DFT results

With revPBE+D3, we obtain for LiBO2 [No. 14] (-1.5% uniaxial strain along [001]) (remark: doubtful) a reciprocal of the direction-averaged inverse hole effective mass of 2.323 m_e.

With DFT-PBE, we obtain for GeTi2O6 [No. 21] (remark: doubtful) a reciprocal of the direction-averaged inverse hole effective mass of 2.323 m_e.

Calculations on rubidium telluride (Rb2Te) [No. 194] (at 6 GPa) with revPBE+D3(BJ) yield a reciprocal of the direction-averaged inverse hole effective mass of 0.404 m_e.

Calculations on lanthanum lutetium scandium oxide (La4LuSc3O12) [No. 2] (+3% shear strain between [010] and [100]) with DFT-PBEsol (remark: doubtful) yield a reciprocal of the direction-averaged inverse hole effective mass of 1.138 m_e.

With vdW-DF-cx, we obtain for barium strontium titanium oxide (BaSrTi2O6) [No. 6] (-0.8% biaxial strain in the (100) plane) (remark: doubtful) a reciprocal of the direction-averaged inverse hole effective mass of 1.152 m_e.

With PBE+D3(BJ), we obtain for AgKGeF6 [No. 216] (remark: doubtful) a reciprocal of the direction-averaged inverse hole effective mass of 2.605 m_e.

With GLLB-SC, we obtain for Ga2AlN3 [P3m1] a reciprocal of the direction-averaged inverse hole effective mass of 0.520 m_e.

Calculations on MnLiPO4 [No. 62] (+3% uniaxial strain along [001]) with DFT-PBEsol (remark: not the ground state) yield a reciprocal of the direction-averaged inverse hole effective mass of 3.043 m_e, a max. atomic spin moment ms of 4.505 Bohr magnetons, an elastic strain energy of 3.768 meV per atom and a σ (uniaxial, tension positive) of 4.078 GPa. Experimentally, unstrained MnLiPO4 (olivine, Pnma) has an ordered moment of 5.2 μB (for Mn, neutron diffraction).